Calculated properties

Fe-Hg compound Fe8Hg (No. 139)
functional: DFT (PBEsol)
calculated band gap: 0.0 eV